Simulation summary

GaInO4Zn (R3m), point defect Co(Zn), ordered model, charge +1, 4 unpaired electrons | HSE06 (remark: its small supercell probably lowers the symmetry) | on-site IFC of Co (softest axis) 12.7 eV/Å² | Co self-force constant in the principal direction of intermediate stiffness 13.7 eV/Å² | on-site force constant of Co along the stiffest direction 22.0 eV/Å²